| Crystal | Symmetry | Theory | Result | experiment |
|---|---|---|---|---|
| cubic potassium antimonide | - | PBE | ρ 2.54 g/cc; cohesive energy E$_{c}$ 1.72 eV/atom | density = 2.59 g/cm³ (cubic, BiF3 type, X-ray density) |
| TiCoAuAl | F-43m | r²SCAN | ρ 9.31 g/cc; signed distance to the hull of all other phases (positive above) 119 meV/atom; cohesive energy E$_{c}$ 4.54 eV/atom; Fermi-level density of states 0.44 per eV per atom | - |
| CsScBr$_{3}$ | P6$_{3}$/mmc, #194 | r²SCAN+rVV10 | ρ 4.31 g/cc; cohesive energy E$_{c}$ 3.83 eV/atom; Fermi-level density of states 0.114 per eV per atom | - |
| antiperovskite Co$_{3}$CuN | - | PBE | ρ 8.09 g/cc; signed distance to the hull of all other phases (positive above) 53 meV/atom; cohesive energy E$_{c}$ 4.72 eV/atom; Fermi-level density of states 1.27 per eV per atom | - |
| RbAgHg$_{2}$I$_{6}$ | P1, #1 | r²SCAN+rVV10 | ρ 5.72 g/cc; cohesive energy E$_{c}$ 2.01 eV/atom | - |
| K2Li3AuO4 | C2/m | r²SCAN | ρ 4.66 g/cc; signed distance to the hull of all other phases (positive above) 43 meV/atom; cohesive energy E$_{c}$ 3.57 eV/atom | - |
| TiW$_{2}$O$_{6}$ | P4$_{2}$/mnm, #136 | r²SCAN | ρ 8.69 g/cc; signed distance to the hull of all other phases (positive above) 61 meV/atom; cohesive energy E$_{c}$ 6.63 eV/atom; Fermi-level density of states 0.32 per eV per atom | - |
| TmCuAu$_{6}$ | Fm$\bar{3}$m, #225 | r²SCAN | ρ 16.53 g/cc; signed distance to the hull of all other phases (positive above) 151 meV/atom; Fermi-level density of states 0.27 per eV per atom | - |